When TiRhCo2 [P4/mmm] is calculated with DFT-r2SCAN, the lattice constant a is 3.635 Å and the lattice constant c is 3.664 Å.
When the point defect V_{Al}⁰ (site 1 of 2) in Ba₂Al₃ [P1̄, triclinic] (periodic cell with 30 atoms) is calculated with DFT-PBEsol, the density of states within about 0.4 eV of the Fermi level is 0.631 states/eV per atom.
We ran DFT-r2SCAN on the YSc₄Hf (110) surface [Amm2, orthorhombic] (8.3 Å thin film) and found that its density of states within about 0.2 eV of the Fermi level is 1.692 states/eV per atom.
When the point defect Zn_{Pt} in TiCoPtCu [Pmmm, orthorhombic] (substitution level 1/8) is calculated with PBEsol+DMFT, the largest lasting moment of a d shell in the paramagnet is 0.125 μB and the largest instantaneous moment of a d shell is 1.613 μB.
When the BaHfSe₃ (001) surface [Cmcm, orthorhombic] (10.4 Å thin film) is calculated with MACE-MPA-0 (machine-learned potential), the surface energy is 0.3 J/m².
We ran TM on the point defect Ta_{In}⁰ in Mn₂InTaO₆ [R3, rhombohedral] (supercell size: 40 atoms, reference: pure elements) (remark: doubtful: it includes the strain energy of another functional's geometry) and found that its formation energy is 3.9 eV.
When the PbCd₃S₄ (010) surface [Cm, monoclinic] (10.5 Å thin film) is calculated with DFT-r2SCAN, the electron affinity is 3.6 eV.
We ran BEEF-vdW on In₄Cu₄Bi₃Sb [P4̄3m, cubic] (remark: doubtful: it includes the strain energy of another functional's geometry) and found that its formation energy is 0.1 eV per atom.
We ran DFT-PBEsol on the point defect P_{Se} (4-fold site) in Chevrel-phase LaMo₆Se₈ (substitution level 1/16) and found that its substitution energy is 0.8 eV.
When Co2NiPt7Pd2 [I4mm] is calculated with PET-OMat-S (machine-learned potential), the elastic Debye temperature is 284.6 K.
We ran DFT (LDA) on the point defect Hᵢ⁰ in Ca₆RuO₈ [I4/mmm, tetragonal] (periodic cell with 30 atoms) (remark: doubtful: the average over energy may be far from the value at the Fermi level itself, and can even change the other way) and found that its density of states within about 0.4 eV of the Fermi level is 0.288 states/eV per atom and its spin polarisation near the Fermi level is -67.75 %.
We ran rVV10 on BiSeI [P21/m] and found that its lowest optical phonon at the zone centre (negative if imaginary) is 37.77 cm⁻¹.
When SrLa₂P [R3m, rhombohedral] is calculated with DFT-PBEsol, the formation energy is -0.7 eV per atom.
We ran MACE-MPA-0 (machine-learned potential) on Fe₉Ge [C2/m, monoclinic] (remark: without LO-TO splitting) and found that its highest zone-center phonon is 266 cm⁻¹.
We ran DFT-PBEsol on the (001) surface of Pd4Te [P-421c] (8.6 Å film) and found that its work function is 4.8 eV.
When the Mg₃PtAl₃Ge₂ (101̄0) surface [P6̄2m, hexagonal] (11.7 Å thin film) is calculated with DFT-r2SCAN, the surface energy is 0.9 J/m².